Computed values

amorphous indium-zinc oxide (1:3 In:Zn), H atom (neighbours Zn at 1.74 Å (which has 3 O), Zn at 1.85 Å (4 O), In at 2.13 Å (6 O); nearest O at 2.18 and 2.34 Å) with the most spin in its sphere at interstitial H (charge 0; as H on metal; nearest metals Zn at 1.7 Å, Zn at 1.9 Å, In at 2.1 Å, In at 2.7 Å and Zn at 3.1 Å); r2SCAN (remark: a learned potential made the glass; the structure isn't a minimum in HSE06; this form is never the stable one in HSE06); ¹H a_iso 662 MHz; smallest-magnitude principal value of the ¹H hyperfine tensor 658 MHz; middle eigenvalue of the ¹H hyperfine matrix (ordered by magnitude) 663 MHz; principal hyperfine parameter Aii of ¹H (largest in magnitude) 664 MHz
amorphous Ga2O3, H atom (neighbours Ga at 1.62 Å (which has 4 O), Ga at 2.13 Å (3 O); nearest O at 2.60 and 2.74 Å) at an O vacancy holding one H (charge 0; as H on metal; the missing O was bonded to 3 Ga; nearest metals Ga at 1.8 Å, Ga at 2.0 Å, Ga at 2.2 Å, Ga at 3.2 Å and Ga at 3.3 Å); LAK on r2SCAN geometries (remark: not checked against measurements; a learned potential made the glass; this form is never the stable one in HSE06); ¹H a_iso 32.2 MHz; smallest-magnitude principal value of the ¹H hyperfine tensor 22.2 MHz; middle eigenvalue of the ¹H hyperfine matrix (ordered by magnitude) 23.9 MHz; principal hyperfine parameter Aii of ¹H (largest in magnitude) 50.5 MHz